Calculations on a Zn atom (bonded to 4 O; to 5 O without the defect; 2.31 Å from the defect) at an O vacancy holding one H (charge +1; as H on metal; the missing O was bonded to 1 In and 3 Zn; nearest metals Zn at 1.9 Å, Zn at 1.9 Å, Zn at 2.3 Å, In at 2.4 Å and Ga at 3.6 Å) in amorphous InGaZnO4 (cooled at 270 K/ps) with HSE06 on r2SCAN geometries (remark: such values missed their lab check; a learned potential made the glass) yield a ⁶⁷Zn C_Q of 32.5 MHz.
Calculations on a single Ta atom adsorbed on Si(111) with a monolayer of H (one atop each top-layer Si atom) (allowing chemical reaction with the surface) with r2SCAN+rVV10 (remark: this method missed its lab check; it reacts with the surface, and a lower structure may well be missing) yield an adsorption energy relative to the isolated gas-phase atom (positive = exothermic) of 4.74 eV.
Calculations on S on the O site (S(O)) in bixbyite In2O3 (uncharged defects, concentration 1×10^20 cm^-3) with HSE06 (partly with r2SCAN force constants) + T-matrix and Boltzmann transport (remark: the same calculation in r2SCAN missed its lab check) yield a lattice thermal conductivity κL at 200 K of 18.7 W m⁻¹ K⁻¹, a lattice thermal conductivity κL at 400 K of 8.62 W m⁻¹ K⁻¹ and a lattice thermal conductivity κL at 600 K of 5.91 W m⁻¹ K⁻¹.
With DFT-PBEsol, we obtain for aluminum-doped HfO2 in the polar Pca2_1 phase, Al on 6.25% of cation sites with compensating V_O on 1.56% of O sites ((001) film, equibiaxial strain 0%, one SQS realization (Hf30Al2O63), lowest unconstrained path found for polarization switching in 32 f.u.) (remark: not checked against measurements) a barrier height for polarization switching of 30.4 meV per formula unit.
With optB88-vdW//r2SCAN+rVV10, we obtain for the reaction MoO2Cl2 → MoO2Cl2* (between the inhibitors) at a full inhibitor layer of ethanethiol (bound by EtSH → C2H5S* + ½ H2; 5.9 per nm²), less one molecule per cell, on Mo (110), bare (A = 1.54 nm² per cell) (remark: not checked against measurements) an energy change of reaction from isolated reactants to adsorbed products of -3.36 eV.
With a collision-limit estimate on CCSD(T)//PBE0-D3(BJ), we obtain for the gas-phase reaction [InF3]2 → 2 InF3 (remark: not checked against measurements) a log10(k∞,max/s⁻¹) at 200 °C of -4.2, a log10(k∞,max/s⁻¹) at 300 °C of -0.3 and a log10(k∞,max/s⁻¹) at 400 °C of 2.5.
Calculations on the oxidation of the Ge–H bond in Ge(OH)3-H by peracetic acid in aqueous solution (concerted oxidation pathway, an alternative to the lowest one located, 3 additional explicit waters, etchant concentration 1 mol/L) with LC-ωPBE-D3(BJ)/SMD//B3LYP-D4 (remark: this method missed its lab check; ωB97M-V's barriers for Ge and SiGe are far above those from measured etch rates) yield a Gibbs free energy barrier at 25 °C (largest rise from the reactants or any preceding minimum) of 170.0 kJ mol⁻¹.
With r2SCAN-D4//PBE0-D3(BJ), we obtain for the gas-phase reaction SiCl(CH3)3 → Si(CH2)(CH3)2 + HCl (remark: the same calculation in ωB97M-V missed its lab check on main-group barriers; the saddle lies below the separated products) a single-step activation enthalpy at 298 K of 291.9 kJ mol⁻¹.